Calculated properties

compound  system  functional  remark  O 1s binding energy shift in the initial-state approximation, relative to the O mean in the pristine film [eV]  initial-state O 1s core-level binding energy shift relative to the same atom in the defect-free structure [eV]
non-crystalline InGaZnO4 formed by cooling at 3 kelvin per picosecond  O atom (bonded to 2 In and 1 Ga; 3.36 Å from the defect) at interstitial H (charge -1; as H on metal; nearest metals In at 1.8 Å, Ga at 1.9 Å, Ga at 2.5 Å, Ga at 2.8 Å and In at 3.8 Å)  r2SCAN  not checked against measurements; a learned potential made the glass; usually not the lowest form at this charge; includes a lasting rearrangement of the glass; without the cell's charged background, about 0.2 eV higher per unit of positive charge; with the core hole its sign may differ  -0.15  -0.05